{"formula": "the reaction RuF* → Ru* + F* on Ru(0001) precovered with 3.9 C per nm²", "case": "1.02 nm² cell", "xc": "harmonic transition-state theory on rev-vdW-DF2", "remark": "this method missed its lab check on clean surfaces' barriers; the search may have missed a lower arrangement of the layer", "log10 of the forward rate constant in s⁻¹ (200 °C)": 0.6, "log10 of the forward rate constant in s⁻¹ (300 °C)": 2.7, "log10 of the forward rate constant in s⁻¹ (400 °C)": 4.2, "log10 of the backward rate constant in s⁻¹ (300 °C, per site at unit coverages)": 11.2}
{"formula": "breakdown of MoO(CH3)Cl3 already adsorbed on molybdenum (111) into MoOCl3* and CH3*", "xc": "harmonic transition-state theory on optB88-vdW//rev-vdW-DF2", "remark": "the same calculation in rev-vdW-DF2 missed its lab check on barriers; only an estimate, as no saddle converged; a reactant or product has no intact minimum; further bonds break past the saddle", "log10 of the forward rate constant in s⁻¹ (200 °C)": 4.5, "log10 of the forward rate constant in s⁻¹ (300 °C)": 6.3, "log10 of the forward rate constant in s⁻¹ (400 °C)": 7.5}